DFT results

PBEsol on HSE06 geometries predicts that the Mg-Ga pair (Mg<sub>Si</sub>–Ga<sub>Si</sub>) in 4H-SiC (P6<sub>3</sub>mc) (4H polytype, charge 0, spin 3/2, on the hexagonal site of Si and the quasi-cubic site of Si, about Cs symmetry, nucleus: Si with 4 C at 1.85 to 1.88 Å, 5.02 Å from the atom with the most spin, mean of 2 alike) has a Voronoi spin population of the atom of 0.008 electrons.
HSE predicts that the W-Ba pair (W<sub>Hf</sub>–Ba<sub>Hf</sub>) in monoclinic HfO<sub>2</sub> (charge -2, spin 1, about C1 symmetry, nucleus: Hf with 7 O at 2.05 to 2.25 Å, 3.46 Å from the atom with the most spin) has a Voronoi spin population of the atom of 0.003 electrons and an integrated d spin density inside the atomic PAW sphere of 0.003 electrons.